Computed values

* interstitial H in non-crystalline Ga-Zn oxide of metal ratio Ga:Zn = 1:1, Δμ = 0 relative to ½H2, E_F = CBM, sample 2 with 162 atoms: HSE06 (relaxed in HSE06) (remark: a learned potential made the glass; the activation energy is too high, to judge by measurements) E_f + E_m (lowest formation energy, long-range migration barrier), q = +1 0.92 eV
* Se vacancy near the interface of amorphous HfO2 on monolayer WSe2, 1.6 Å inside the 1L-WSe2 from interface 2, site with 3 bonds to W: HSE06+D3(BJ) (remark: one site in one model; this method missed its lab check; includes rebonding) vertical level above valence band of monolayer WSe2 (charge -1 to -2) 2.01 eV, reorganization energy in the final charge state, q = -1 → -2 0.28 eV, vertical level above valence band of monolayer WSe2 (charge -2 to -1) 1.48 eV, reorganization energy in the final charge state, q = -2 → -1 0.25 eV, ΔQ (-1/-2) 7.5 amu^½ Å
* W (space group Im-3m), in tension along [111], other stresses relaxed: RPBE (remark: the same calculation in r2SCAN missed its lab check) theoretical tensile strength, taken at the first true-stress peak 38.2 GPa
* the reaction HCOOH* → CHOH* + O* on Mo(110) precovered with 1.7 PhEt per nm², 1.75 nm² cell, PhEt: ethylbenzene: harmonic transition-state theory on rev-vdW-DF2 (remark: this method missed its lab check on clean surfaces' barriers; the search may have missed a lower arrangement of the layer) log10 k_f(200 °C) in s⁻¹ 7.9, log10 k_f(300 °C) in s⁻¹ 8.8, log10 k_f(400 °C) in s⁻¹ 9.5, 300 °C reverse rate constant per site at unit coverages, log10(k/s⁻¹) -1.7
* Si3N4 (trisilicon tetranitride) (space group P63/m), beta-Si3N4 lattice, stretched by the same strain along two orthogonal axes in (11-20), thickness free to change: r²SCAN (remark: past the first instability in r2SCAN) length of the most stretched Si–N bond at 18% biaxial strain 2.039 Å, length of the most stretched Si–N bond at 20% biaxial strain 2.081 Å, length of the most stretched Si–N bond at 20.5% biaxial strain 2.091 Å
* wurtzite zinc(II) oxide (space group P63mc), As atom occupying a Zn lattice site, most stable configuration of each charge state: DD-r2SCAN (remark: not checked against measurements) relaxation volume for q = +1, E_F at the VBM 7.1 Å³, relaxation volume of the defect with charge +1, electron chemical potential at the CBM 9.5 Å³, rate of change of the formation energy with equibiaxial tensile strain in (001), charge +1, Fermi level at the top of the valence band 2 meV/%, formation energy strain slope, uniaxial tension ∥ [100], q = +1, E_F − E_VBM = 0 1 meV/%
* *CH2C(O)CHCCHCH + *O → *CH2C(O)CHCCHC + *OH on Rh(111): RPBE//rev-vdW-DF2 energy barrier measured from the isolated adsorbed reactants 1.60 eV
* Si0.5Ge0.5(100) 2×1 with a single Cl bonded to each dimer atom, etch step (*Si)GeCl3 + *Si-Cl → *Si-*Si + GeCl4(g), where the two that stay were already bonded before the step (GeCl4 leaving, with a neighbour's Cl; once the site has reacted with 2 Cl2), Ge site with initial d(Ge–Cl) = 2.17, 2.17, 2.17 Å and d(Ge–Si) = 2.52 Å, 1.22 nm² supercell: HSE06-D3(BJ)//r2SCAN+rVV10 (remark: r2SCAN+rVV10 missed its lab check on desorption; includes the strain of a crowded layer; one random arrangement of the alloy) reaction energy to the separated products 0.49 eV, desorption energy (E_des) of the gas-phase product 0.47 eV
* fluorinated α-Al2O3(0001), with 15.3 F per nm², top Al atom (originally bonded to 3 O and 3 F) carrying 1 CH3CN, 1.37 nm² cell: r2SCAN+rVV10 (remark: a state may be metastable) Al Bader charge 2.62 e, total Bader charge of the ligands 0.06 e, displacement of the Al atom away from the surface 1.93 Å, shortest Al–surface bond length 1.69 Å, no. of Al-surface bonds left 2
* F-covered monoclinic ZrO2(-111), 18.0 F atoms/nm², reaction Zr* + F* + HNMe2(g) → Zr(NMe2)* + HF(g) at a top Zr atom (originally bonded to already come out onto the surface, 6.4 Å from its site, and has 6 F), with surface reconstruction, 1.33 nm² surface cell: RPBE//r2SCAN+rVV10 (remark: not checked against measurements; includes a rearrangement of the surface; the surface has many rebuilt forms, and lower ones may exist; the surface is metastable, as it has a lower form) reaction energy of ligand uptake 1.72 eV
* Ga2O3 (amorphous), O atom (neighbours Ga at 1.90 Å (which has 4 O), Ga at 1.92 Å (4 O), Ga at 1.97 Å (5 O); 2.55 Å from the defect) at an O vacancy (charge +1; the missing O was bonded to 3 Ga; nearest metals Ga at 1.7 Å, Ga at 1.9 Å, Ga at 2.1 Å, Ga at 3.0 Å and Ga at 3.5 Å): HSE06 on r2SCAN geometries (remark: a learned potential made the glass; this form is never the stable one in HSE06) s contribution to the local spin moment in the PAW sphere 0.010 electrons, α minus β p-electron population in the atom's PAW sphere 0.039 electrons
* diamond cubic elemental silicon, pair made of a substitutional In impurity and a substitutional B impurity, total spin moment of 0 μB in the 0 charge state and 1 μB in the -1 charge state: DD-r2SCAN (remark: the spin is unsure; such values missed their lab check) vertical emission energy for radiative electron capture at charge state 0 0.82 eV, vertical defect-to-conduction-band transition energy, initial charge -1 1.01 eV, vertical optical emission energy, defect to valence band, charge -1 before capture 0.13 eV, vertical photoionization energy for hole emission from charge state 0 0.32 eV
* polar orthorhombic (Pca21) ZrO2 with Ti on 6.25% of the cation sites, Zr30Ti2O64 SQS supercell, one configuration, matched to the polar phase's (111) plane at -3% biaxial strain, own lowest-energy orientation: GGA-PBEsol (remark: not checked against measurements) shortest pseudocubic lattice parameter 4.986 Å, second-longest pseudocubic lattice parameter 4.999 Å, longest pseudocubic lattice parameter 5.177 Å
* aluminum cluster (n = 6) on a monolayer MoS2 support, lowest-energy isomer identified, without surface reaction: r2SCAN+rVV10 (remark: this method missed its lab check; a larger cell may hold a lower, longer shape) energy gain per atom on clustering of isolated adatoms (positive if clustering is favorable) 0.88 eV, energy to remove one atom from the cluster as an isolated adatom 1.71 eV, energy per metal atom referenced to the bulk phase of the metal 1.33 eV, per-atom atomisation energy of the adsorbed cluster into gas-phase atoms, leaving the clean slab 2.41 eV, splitting energy into 4-atom + 2-atom adsorbed clusters 2.32 eV, splitting energy into 3-atom + 3-atom adsorbed clusters 2.84 eV
* interstitial molecular O2 in amorphous indium gallium oxide (In:Ga = 1:5), void-adjacent site where it sits as triplet O2 in charge state 0, neither O bonded to a metal, E_F at the CBM, relative to O2 gas: HISS (remark: a learned potential made the glass; not checked against measurements, and a related check on crystals missed; without dispersion; one site in one model; includes a lasting rearrangement of the glass) E_form, charge state -2 -1.90 eV
* cubic yttrium(III) oxide, B_i migration, path: the lowest for long-range travel, charge +3: GGA-PBEsol (remark: a rival form or path lies close; not checked against measurements) lowest principal value of the elastic dipole difference, saddle point minus orientation-averaged ground state (positive = expansive) -10.7 eV, middle eigenvalue of ΔP = P_saddle − ⟨P_ground state⟩, with ⟨ ⟩ the average over orientations (positive for lattice expansion) 0.1 eV, largest eigenvalue of ΔP_ij = P_ij(saddle) − ⟨P_ij(ground state)⟩ averaged over orientations (positive for lattice expansion) 1.2 eV
* fluorinated silicate glass (SiOF) containing 7 at.% F (Si36F8O68 cell), one triplet O2 molecule, deepest energy well in a single cell, centered 3.2 Å from the closest atom of the undisturbed matrix, with a closest contact of 3.14 Å between O and F: rev-vdW-DF2 on r2SCAN+rVV10 geometries (remark: not checked against measurements; the glass is a bond-switching model; the search can miss sites where the gas takes an electron or reacts) gas insertion energy E_ins (w.r.t. the free gas, negative for binding) -0.25 eV
* single gas-phase pair of neutral Cl and Pd atoms, most stable electronic state found, E = 0 for the dissociated atoms: scalar-relativistic ωB97M-V (remark: not checked against measurements) two-body interaction energy at 1.2 Å separation 41.74 eV, two-body interaction energy at 1.3 Å separation 26.04 eV, two-body interaction energy at 1.4 Å separation 15.82 eV, two-body interaction energy at 1.5 Å separation 9.070 eV, two-body interaction energy at 1.6 Å separation 4.625 eV, two-body interaction energy at 1.8 Å separation -0.292 eV
* Y3GaC (space group Pm-3m): r²SCAN unit-cell parameter a 4.855 Å
* clean (100) surface of TiN, reaction [C6H6N]* + Ru(C6H6)(chd) → [C6H6N]Ru(C6H6)* + chd (Ru(C6H6)(chd) = (benzene)(1,3-cyclohexadiene)ruthenium) at a full inhibitor layer of aniline (bound by aniline → C6H6N* + ½ H2; 4.5 per nm²), less one molecule per cell,, 1.78 nm² supercell, gas pressure 10 Pa: transition-state theory on r2SCAN+rVV10 (remark: not checked against measurements; an unconfirmed saddle; its electronic state is in doubt; with estimated vibrations) Arrhenius parameter E_a for the rate constant from the adsorbed state at 250 °C 2.37 eV, log10 of the pre-exponential factor for the reaction from the adsorbed state in s⁻¹ at 250 °C 13.0, lg(k/s⁻¹) for the reaction starting from the adsorbed state, 250 °C -9.8, log10 of the fraction of impinging molecules that react at 250 °C -22.3
* InGaZnO4 (amorphous), Ga atom (neighbours O at 1.79, 1.84, 1.87 and 1.92 Å; nearest metal Ga at 3.16 Å; 2.33 Å from the defect) at interstitial H (charge +1; as a hydroxyl; nearest metals Ga at 2.3 Å, In at 2.7 Å, In at 2.8 Å, Ga at 2.8 Å and In at 3.0 Å): LAK on r2SCAN geometries (remark: such values missed their lab check; a learned potential made the glass; the sign means little, as η is near 1) quadrupole interaction constant C_Q of the ⁷¹Ga nucleus -17.3 MHz, electric field gradient asymmetry parameter 0.98
* •O=Hf2 center near the interface of a-HfO2 with single-layer MoS2, 1.2 angstroms inside the HfO2 (amorphous) from interface 1: HSE06+D3(BJ) (remark: one site in one model; a metastable level; the glass itself may hold the carrier; this method missed its lab check) thermodynamic charge-state transition energy (0/-1) measured from the valence band top of amorphous HfO2 0.89 eV, conduction band minimum of amorphous HfO2 minus the (0/-1) charge transition level 4.67 eV
* SiH3CH3 adsorbed on CsCl-type RuSi(110) with Ru/Si termination: r2SCAN+rVV10//rev-vdW-DF2 (remark: the same calculation in rev-vdW-DF2 missed its lab check on binding energies) Gibbs adsorption energy within the harmonic approximation at 200 °C and 10 Pa -0.67 eV, Gibbs adsorption energy within the harmonic approximation at 300 °C and 10 Pa -0.42 eV, Gibbs adsorption energy within the harmonic approximation at 400 °C and 10 Pa -0.18 eV
* β-Ga2O3 (C2/m) containing H_O defects at 6.3×10²⁰ cm⁻³ (1.11% of all O sites), charge-neutral periodic doping, site bonded to 3 gallium atoms (1 tetrahedral), cell fixed to the undoped r2SCAN lattice, dopant site symmetry m, no spin-orbit interaction: TASK on r2SCAN geometries (remark: the same calculation in HSE06 missed its lab check; another form is close in energy, and other methods may prefer it) E_F − E_V 4.835 eV, blue shift of the absorption edge 0.783 eV, electron optical effective mass 0.426 mₑ, unscreened free-carrier plasma energy 1.43 eV